Simulation summary

According to r2SCAN, C1 Ga1 Ti1 V1 in P-3m1 has a calculated density of 5.91 g/cm3, an E_hull (compound itself excluded from the hull) of 9 meV atom⁻¹, a cohesive energy per atom of 5.65 eV/atom and an electronic density of states at the Fermi level N(EF) of 0.34 per eV per atom. According to r2SCAN, a (01-11)-oriented surface of Al1 Co3 Mn2 in P-3m1 has a surface energy σ of 2.19 J m-2. At the r2SCAN level, a (10-11)-oriented surface of Al3 Zn1 Zr2 in R-3m shows a surface energy σ of 1.75 J m-2. At the TASK level, Ga1 O3 Sc1 in C2/m shows a theoretical smallest vertical gap minus fundamental gap at the TASK level of 0.00 eV.